Calculated properties

- Co2Si-type dinickel germanide, (010) slab, thickness t = 5.7 Å: DFT-LDA DOS within ~0.2 eV of E_F 0.655 states/eV per atom
- FeCoB2 (iron cobalt boride) in I-4m2, (100) slab, thickness t = 5.8 Å: GGA-PBEsol DOS within ~0.2 eV of E_F 0.699 states/eV per atom, spin polarization near E_F -46.59 %, maximum spin magnetic moment on a single atom 1.841 μB
- TaVC (tantalum vanadium carbide) in P3m1, (11-20) slab, thickness t = 7.5 Å: r²SCAN DOS within ~0.2 eV of E_F 0.694 states/eV per atom
- HfZrTiN3 in Imm2, (010) surface, 8.9 Å film: GGA-PBEsol DOS within ~0.2 eV of E_F 0.457 states/eV per atom
- Pd2Au in Cmcm, (001) surface, 9.9 Å film: GGA-PBEsol DOS within ~0.2 eV of E_F 1.261 states/eV per atom
- hcp Ag in P63/mmc, (0001) surface, 4.7 Å film: DFT-LDA DOS within ~0.2 eV of E_F 0.303 states/eV per atom
- nickel diarsenide, slab cut parallel to the (111) plane, ca. 10 Å thick, outermost arsenic exchanged for phosphorus: WC DOS within ~0.2 eV of E_F 0.382 states/eV per atom
- Nb2C, (10-10) film, about 8 Å thick, with Ti for the outermost Nb: DFT-LDA DOS within ~0.2 eV of E_F 0.993 states/eV per atom, maximum spin magnetic moment on a single atom 0.000 μB
- Mn2PSbSe6 in R3, ultrathin sheet, 1-layer: DFT-LDA DOS within ~0.2 eV of E_F 0.462 states/eV per atom, spin polarization near E_F 54.45 %, maximum spin magnetic moment on a single atom 3.668 μB
- VMoN2 (vanadium molybdenum nitride) in P-3m1, (10-10) slab, thickness t = 9.7 Å: GGA-PBE DOS within ~0.2 eV of E_F 0.519 states/eV per atom
- intermetallic Fe2CoPd in P4/mmm, (110) slab, thickness t = 7.8 Å: r²SCAN DOS within ~0.2 eV of E_F 0.633 states/eV per atom, spin polarization near E_F -57.18 %, maximum spin magnetic moment on a single atom 3.192 μB
- HfZrRu2Sb2 (hafnium zirconium ruthenium antimonide) in R3m: GGA-PBEsol DOS within ~0.2 eV of E_F 1.284 states/eV per atom
- rock salt indium monotelluride, (001) slab, thickness t = 18.5 Å: GGA-PBEsol DOS within ~0.2 eV of E_F 0.451 states/eV per atom
- vulcanite (copper monotelluride) in Pmmn: revPBE+D3(BJ) DOS within ~0.2 eV of E_F 0.356 states/eV per atom, average Fermi velocity 6.934 10⁵ m/s
- HfZrN2 (hafnium zirconium nitride) in P-6m2, (11-20) slab, thickness t = 9.4 Å: optB88-vdW DOS within ~0.2 eV of E_F 0.452 states/eV per atom
- sudburyite (palladium antimonide): GGA-PBE DOS within ~0.2 eV of E_F 0.501 states/eV per atom